Simulation summary

Task: estimate the HSE06 on r²SCAN geometries result for an O atom (bonded to 2 In, 1 Ga and 1 Zn; 3.50 Å from the defect) at an O vacancy holding one H (charge +1; as H on metal; the missing O was bonded to 2 In and 1 Ga; nearest metals Ga at 1.8 Å, In at 2.3 Å, In at 2.4 Å, Ga at 3.3 Å and Zn at 3.4 Å) in reduced-density amorphous InGaZnO₄ (ρ = 4.75 g cm⁻³) (remark: such values missed their lab check; a learned potential made the glass; the sign means little, as η is near 1).
Answer: quadrupole coupling C_Q of ¹⁷O 3.84 MHz

Task: estimate the r²SCAN-D4//ωB97X-D3(BJ) result for gaseous VO2 (name: vanadium dioxide) (remark: not checked against measurements; not a one-electron transition, so may not be a spectrum's first strong band).
Answer: vertical electron affinity 1.90 eV and anion vertical detachment energy 2.04 eV